{"formula": "La2Ni3ZnSi4", "sg": "C222", "case": "Co incorporated on the Ni sublattice (5-fold site), 1 in 9", "xc": "HSE06", "N(E) within ~0.4 eV of EF [states/eV per atom]": 0.326}
{"formula": "Y5CN4", "sg": "R-3m", "case": "neutral Y vacancy (site 2 of 3), 30-atom cell", "xc": "HSE06", "N(E) within ~0.4 eV of EF [states/eV per atom]": 0.270}
{"formula": "ZrIrP", "sg": "Pnma", "xc": "r²SCAN", "N(E) within ~0.4 eV of EF [states/eV per atom]": 0.215}
{"formula": "Ti2CoCu3Al2", "sg": "Pm", "xc": "r²SCAN", "N(E) within ~0.4 eV of EF [states/eV per atom]": 0.644}
{"formula": "gamma2-Mn5Al8", "sg": "R3m", "case": "Pd substituting for Mn (next to 6 Al and 6 Mn), 1 in 10", "xc": "r2SCAN+rVV10", "N(E) within ~0.4 eV of EF [states/eV per atom]": 0.481, "spin polarization around the Fermi energy [%]": -28.37, "M_tot per cell [Bohr magnetons]": 26.29, "largest local spin magnetic moment μ_spin [Bohr magnetons]": 3.572}
{"formula": "Ti3C2Si", "sg": "P63/mmc", "xc": "LDA", "N(E) within ~0.4 eV of EF [states/eV per atom]": 0.306}
{"formula": "beta-MoB", "case": "Au incorporated on the Mo sublattice, 25% Au", "xc": "r2SCAN+SOC", "N(E) within ~0.4 eV of EF [states/eV per atom]": 0.341}
{"formula": "V4GaC2", "sg": "Cmcm", "xc": "LDA", "N(E) within ~0.4 eV of EF [states/eV per atom]": 0.653}
{"formula": "YZr2Pt9", "sg": "P4/mmm", "xc": "r²SCAN", "N(E) within ~0.4 eV of EF [states/eV per atom]": 0.344}
{"formula": "CaCo2Si2N", "sg": "I4/mmm", "case": "B incorporated on the N sublattice, 1 in 5", "xc": "PBEsol", "N(E) within ~0.4 eV of EF [states/eV per atom]": 0.445}
{"formula": "MgYAuCu", "sg": "F-43m", "case": "Ag incorporated on the Au sublattice, 1 in 8", "xc": "OFR2", "N(E) within ~0.4 eV of EF [states/eV per atom]": 0.604}
{"formula": "BaBi2", "sg": "I41/amd", "xc": "rev-vdW-DF2", "N(E) within ~0.4 eV of EF [states/eV per atom]": 0.527}
{"formula": "SrCaPtLi", "sg": "Cm", "xc": "PBEsol", "N(E) within ~0.4 eV of EF [states/eV per atom]": 0.558, "alloy formation enthalpy from the R3m parent compounds Sr2PtLi and Ca2PtLi [meV per atom]": 0.827}
{"formula": "Ru7Ir5", "sg": "P3m1", "xc": "AM05", "N(E) within ~0.4 eV of EF [states/eV per atom]": 0.839}
{"formula": "HfRh4Zn2Al", "sg": "P4/mmm", "case": "In incorporated on the Al sublattice, 1 in 4", "xc": "GAM", "N(E) within ~0.4 eV of EF [states/eV per atom]": 0.246}
{"formula": "hcp Al", "sg": "P63/mmc", "case": "Li substitutional, 1 in 36", "xc": "r²SCAN", "remark": "doubtful", "N(E) within ~0.4 eV of EF [states/eV per atom]": 0.352}
{"formula": "TaTi2O6", "sg": "P42/mnm", "case": "Cl incorporated on the O sublattice (site 1 of 2), 1 in 24", "xc": "PBEsol", "N(E) within ~0.4 eV of EF [states/eV per atom]": 0.495, "spin polarization around the Fermi energy [%]": 38.50, "M_tot per cell [Bohr magnetons]": 4.271, "largest local spin magnetic moment μ_spin [Bohr magnetons]": 0.386}
{"formula": "Zr3Nb2MoN6", "sg": "P3m1", "case": "Ta substituting for Nb (site 2 of 2), 1 in 8", "xc": "optPBE-vdW", "N(E) within ~0.4 eV of EF [states/eV per atom]": 0.408}
{"formula": "Ti2InS", "sg": "R3m", "xc": "PBEsol", "N(E) within ~0.4 eV of EF [states/eV per atom]": 0.722}
{"formula": "FeCoP4", "sg": "P2/m", "xc": "HISS", "N(E) within ~0.4 eV of EF [states/eV per atom]": 0.070, "spin polarization around the Fermi energy [%]": 49.36, "largest local spin magnetic moment μ_spin [Bohr magnetons]": 0.725}
{"formula": "HfCoGe", "sg": "P-62c", "case": "neutral Co-on-Hf antisite, 36-atom cell", "xc": "r²SCAN", "N(E) within ~0.4 eV of EF [states/eV per atom]": 0.439, "spin polarization around the Fermi energy [%]": -0.82, "M_tot per cell [Bohr magnetons]": 3.294, "largest local spin magnetic moment μ_spin [Bohr magnetons]": 1.986}
{"formula": "Sr2Ca2Si3GeN4", "sg": "Pm", "xc": "N12", "N(E) within ~0.4 eV of EF [states/eV per atom]": 0.196}
{"formula": "AgF", "sg": "P63/mmc", "case": "neutral F interstitial, 36-atom cell", "xc": "PBEsol", "N(E) within ~0.4 eV of EF [states/eV per atom]": 0.678}
{"formula": "Ti3Ru2Sn3", "sg": "P-62m", "xc": "PBEsol", "N(E) within ~0.4 eV of EF [states/eV per atom]": 0.587}
{"formula": "NbSe2", "sg": "P63/mmc", "xc": "GFN1-xTB (tight binding)", "N(E) within ~0.4 eV of EF [states/eV per atom]": 1.007}
{"formula": "Ba2Pd3AuSn4", "sg": "P-4m2", "case": "neutral Sn vacancy (site 2 of 3), 30-atom cell", "xc": "HISS", "N(E) within ~0.4 eV of EF [states/eV per atom]": 0.447}
{"formula": "MgYZn4", "sg": "P6/mmm", "case": "Al substituting for Mg, 1 in 6", "xc": "r2SCAN+D3(BJ)", "N(E) within ~0.4 eV of EF [states/eV per atom]": 0.420}
{"formula": "TiV2Ir", "sg": "F-43m", "case": "neutral missing Ir atom, 32-atom cell", "xc": "r²SCAN", "remark": "doubtful: the cells may be in different spin or electronic states, so their differences needn't come from the stated change", "N(E) within ~0.4 eV of EF [states/eV per atom]": 0.662, "M_tot per cell [Bohr magnetons]": 9.286}
{"formula": "ordered Mg0.2Zn0.8", "sg": "C2/m", "xc": "HSE06", "remark": "doubtful", "N(E) within ~0.4 eV of EF [states/eV per atom]": 0.274}
{"formula": "Nb4VC2N3", "sg": "P3m1", "case": "neutral Nb vacancy (site 4 of 4), 40-atom cell", "xc": "PBEsol", "N(E) within ~0.4 eV of EF [states/eV per atom]": 0.425}
{"formula": "Sc6Sb5Se", "sg": "C2/m", "case": "neutral interstitial O, 36-atom cell", "xc": "HSE06", "N(E) within ~0.4 eV of EF [states/eV per atom]": 0.152}
{"formula": "NbTi2Si3C6", "sg": "P3m1", "xc": "HSE12s", "N(E) within ~0.4 eV of EF [states/eV per atom]": 0.215}